First-principles data

ωB97X-D3(BJ) run on gas-phase protonolysis TS for In(CH3)3 + HI → In(CH3)2I + CH4, along the singlet reaction coordinate finished: In···C separation in the bond undergoing cleavage = 2.27 Å, Mayer bond order of the breaking In–C bond = 0.76, H···I separation in the bond undergoing cleavage = 1.75 Å, Mayer bond order of the breaking H–I bond = 0.68, distance between the In and I atoms of the bond being made = 3.06 Å, Mayer's bond order for the nascent indium-iodine bond = 0.33